First-principles data

Experimentally, CdGd2Se4 (Th3P4 type, I-43d) has a density of 7.1 g/cm³ (X-ray density). According to r2SCAN, CdGd2Se4 (Fd-3m) has a density ρ of 5.97 g/cc, an energy relative to the most stable decomposition products of 13 meV/atom and a crystal binding energy relative to isolated atoms of 4.48 eV/atom. Measurements on CsI (Pm-3m) find a density of 4.53 g/cm³ (undoped) and a cohesive energy of 534 kJ/mol (heats of formation). At the PBE level, caesium iodide (CsI) (P-6m2) shows a density ρ of 0.83 g/cc, an energy relative to the most stable decomposition products of 162 meV/atom and a crystal binding energy relative to isolated atoms of 2.42 eV/atom. According to r2SCAN+rVV10, GdOI2 (C2/m) has a density ρ of 6.24 g/cc, an energy relative to the most stable decomposition products of 45 meV/atom and a crystal binding energy relative to isolated atoms of 4.71 eV/atom. According to r2SCAN, Hf3SrO7 (Cm) has a density ρ of 8.67 g/cc, an energy relative to the most stable decomposition products of 114 meV/atom and a crystal binding energy relative to isolated atoms of 7.33 eV/atom.